a mean-field microkinetic model on RPBE//rev-vdW-DF2 (worse than guessing on published processes) run on thermal Ni2Al3 ALD on Al-terminated Ni2Al3(10-11) with the β-diketonate precursor Ni(acac)2 followed in turn by the co-reactants Al(CH3)2Cl and H2, doses: 10 Pa for 2 s then 100 Pa for 10 s then 100 Pa for 10 s, with 5 s purges, acac: acetylacetonate (remark: this model missed its lab check; the precursor already loosens a ligand as it lands; the model has no sink for the precursor's carbon, so any that stays limits growth; saturation is unsure, as dense layers rebuild the surface; the cycles deposit an excess of the co-reactant's metal, with solid C favoured; the co-reactant alone keeps depositing its own metal) finished: net GPC (Al, 400 °C) = 220 atoms/nm², net GPC (Ni, 400 °C) = 0.00 atoms/nm²
a mean-field microkinetic model on optB88-vdW//rev-vdW-DF2 (worse than guessing on published processes) run on thermal ALD of CuAl on Al/Cu-terminated η2-CuAl(001) (axes b < c < a) from [CuCl]3, then Al(C2H5)3, doses: 10 Pa for 2 s then 100 Pa for 10 s, with 5 s purges (remark: this model missed its lab check; growth may be false or begin too cold, as the functionals may put it too far downhill; growth from the precursor alone may be false; saturation is unsure, as dense layers rebuild the surface; self-limited growth, off the film's composition, with solid C favoured) finished: net GPC (Al, 200 °C) = 0.86 atoms/nm², net GPC (Cu, 200 °C) = 13 atoms/nm²
a mean-field microkinetic model on optB88-vdW//rev-vdW-DF2 (worse than guessing on published processes) run on thermal ALD of CuAl2 on Al/Cu-terminated θ-CuAl2(101) from Cu(acac)2, then AlH(CH3)2, doses: 10 Pa for 2 s then 100 Pa for 10 s, with 5 s purges, acac: acetylacetonate (remark: this model missed its lab check; growth from the precursor alone may be false; the precursor already loosens a ligand as it lands; the model has no sink for the precursor's carbon, so any that stays limits growth; saturation is unsure, as dense layers rebuild the surface; the cycles deposit an excess of the co-reactant's metal, off the film's composition, with solid Al2O3 favoured; the co-reactant alone keeps depositing its own metal; not yet steady) finished: net GPC (Al, 300 °C) = 8400 atoms/nm², net GPC (Cu, 300 °C) = 1.2 atoms/nm²
a mean-field microkinetic model on rev-vdW-DF2 (worse than guessing on published processes) run on thermal ALD of NiAl on Al/Ni-terminated NiAl(110) from Ni(EtCp)2, then AlH3(N(CH3)3), doses: 10 Pa for 2 s then 100 Pa for 10 s, with 5 s purges (remark: this model missed its lab check; growth from the precursor alone may be false; the model has no sink for the precursor's carbon, so any that stays limits growth; the cycles deposit an excess of the co-reactant's metal; the co-reactant alone keeps depositing its own metal) finished: net GPC (Al, 100 °C) = 1.4e+06 atoms/nm², net GPC (Ni, 100 °C) = 0.00 atoms/nm²